crystal; case; method; remark; ¹¹⁵In isotropic hyperfine coupling constant [MHz]; ¹¹⁵In HFCC (smallest-magnitude principal component) [MHz]; principal value of A(¹¹⁵In) with the second-largest magnitude [MHz]; ¹¹⁵In A-tensor principal value (largest by absolute value) [MHz]
a-InGaZnO4 obtained at a quenching rate of 270 K ps⁻¹; "In atom (neighbours O at 2.12, 2.18, 2.22, 2.36 and 2.41 Å; H at 2.16 Å; nearest metal Ga at 2.93 Å; 2.11 Å from the defect) at an O vacancy holding one H (charge 0; as H on metal; the missing O was bonded to 1 In, 1 Ga and 2 Zn; nearest metals Zn at 1.7 Å, In at 2.1 Å, Ga at 2.3 Å, Zn at 2.4 Å and In at 3.4 Å)"; LAK on r²SCAN geometries; "not checked against measurements; a learned potential made the glass; it may ionize in a larger cell; the isotropic part lacks core polarization; this form is never the stable one in HSE06"; 1742; 1685; 1687; 1855